DFT results

compound, symmetry, theory, computed E_gap [eV]
CaGa2Li2MgN4, No. 7, HSEsol, 3.40